{"compound": "monoclinic ordered W₀.₅Mo₀.₅STe", "space_group": "P2₁/m, #11", "system": "substitutional scandium on the molybdenum site (Sc_{Mo}), substituted fraction x = 1/4", "method": "SCAN", "electronic DOS in a window of about ±0.4 eV centered on the Fermi energy [states/eV per atom]": 0.339}
{"compound": "cubic LaPt₄Ag", "space_group": "F-43m, #216", "system": "substitutional cadmium on the silver site (Cd_{Ag}), substituted fraction x = 1/4", "method": "r²SCAN+D3(BJ)-ATM+SOC", "electronic DOS in a window of about ±0.4 eV centered on the Fermi energy [states/eV per atom]": 0.544}
{"compound": "tetragonal Mn₃FeCo₄", "space_group": "P4/mmm, #123", "system": "neutral manganese-on-iron antisite defect (Mn_{Fe}), 32-atom supercell", "method": "r²SCAN+rVV10", "electronic DOS in a window of about ±0.4 eV centered on the Fermi energy [states/eV per atom]": 0.689, "near-E_F spin polarization [%]": 57.96, "cell spin magnetic moment [μB]": 67.42, "largest atomic spin magnetic moment [μB]": 3.149}
{"compound": "Sr2MgPd4Si3", "space_group": "P-4m2", "system": "neutral Si-on-Pd antisite (site 1 of 3), 40-atom cell", "method": "r2SCAN", "electronic DOS in a window of about ±0.4 eV centered on the Fermi energy [states/eV per atom]": 0.447}